DFT results

| formula | case | theory | remark | reactant adsorption energy (negative if bound) [eV] | reaction energy from separated reactants to separated products [eV] | reaction energy at the most stable site found, from separated reactants to separated products [eV] | pre-desorption reaction energy, from separated reactants to adsorbed products [eV] | energy required to desorb the gaseous product [eV] |
|---|---|---|---|---|---|---|---|---|
| α-cristobalite SiO2(101) with 4.9 single Si-OH groups per nm² | reaction O-H* + SbCl3 → O-SbCl2* + HCl (first ligand exchange), surface cell area 1.63 nm² | rev-vdW-DF2//r2SCAN+rVV10 | not checked against measurements | -0.60 | 0.27 | 0.04 | -0.05 | 0.32 |